Simulation summary

Task: estimate the r2SCAN+rVV10 result for fluorite-type PtIn2.
Answer: net spin moment 0.00 μ_B/atom

Task: estimate the r2SCAN+rVV10 result for PdRuAs2Se2 (P2_1/c, #14).
Answer: net spin moment 0.00 μ_B/atom

Task: estimate the r2SCAN+rVV10 result for CsCdScTe3 (cesium cadmium scandium telluride) (Cmcm, #63).
Answer: net spin moment 0.00 μ_B/atom

Task: estimate the r²SCAN result for BiOF (Pnma, #62).
Answer: net spin moment 0.00 μ_B/atom

Q: What does r²SCAN give for Sr2ThS3 (strontium thorium sulfide) (C2/m, #12)?
A: The net spin moment is 0.00 μ_B/atom.

Q: What does r2SCAN+rVV10 give for KCo2As2 (potassium cobalt arsenide) (I4/mmm, #139)?
A: The net spin moment is 0.00 μ_B/atom.

Task: estimate the HSE06 result for ordered Na0.5Li0.5CuTe (P-4m2, #115).
Answer: net spin moment 0.00 μ_B/atom

Q: What does r2SCAN+rVV10 give for Pd2PtSe2Br2 (Immm)?
A: The net spin moment is 0.00 μ_B/atom.

Q: What does r²SCAN give for Zn4TeS3 (P-43m)?
A: The net spin moment is 0.00 μ_B/atom.

Q: What does r2SCAN+rVV10 give for La2GaI2 (P-3m1)?
A: The net spin moment is 0.00 μ_B/atom.

Q: What does r²SCAN give for VAs2 (vanadium arsenide) (C2/m, #12)?
A: The net spin moment is 0.00 μ_B/atom.

Q: What does HSE06+D3 give for Ag2MnCl4 (silver manganese chloride) (Cmmm, #65)?
A: The net spin moment is 0.00 μ_B/atom.

Q: What does r²SCAN give for SrPtSi (strontium platinum silicide) (I4_1md, #109)?
A: The net spin moment is 0.00 μ_B/atom.

Q: What does r²SCAN give for Li4AuN (lithium gold nitride) (Pmma, #51)?
A: The net spin moment is 0.00 μ_B/atom.

Q: What does r²SCAN give for SrIn6 (R-3m)?
A: The net spin moment is 0.00 μ_B/atom.

Q: What does r²SCAN give for intermetallic Sc2In (P6_3/mmc, #194)?
A: The net spin moment is 0.31 μ_B/atom.

Q: What does r2SCAN+D4 give for TaNbO5 (tantalum niobium oxide) (Cc, #9)?
A: The net spin moment is 0.00 μ_B/atom.

Q: What does r²SCAN give for Mg2ZnAsN (P4/mmm, #123)?
A: The net spin moment is 0.00 μ_B/atom.

Task: estimate the r²SCAN result for intermetallic Zr6OsBi2 (P-6, #174).
Answer: net spin moment 0.00 μ_B/atom

Task: estimate the r²SCAN result for Sm2OSF2 (P6_3/m, #176) (remark: 4f moments left out).
Answer: net spin moment 0.00 μ_B/atom

Q: What does r²SCAN give for LaPt3 (Pm-3m)?
A: The net spin moment is 0.00 μ_B/atom.

Q: What does r²SCAN give for NpTcB4 (neptunium technetium boride) (Cmmm, #65)?
A: The net spin moment is 0.00 μ_B/atom.

Task: estimate the r²SCAN result for Li3PtSi (lithium platinum silicide) (R3m, #160).
Answer: net spin moment 0.00 μ_B/atom

Q: What does r2SCAN+rVV10 give for orthorhombic SiSe2?
A: The net spin moment is 0.00 μ_B/atom.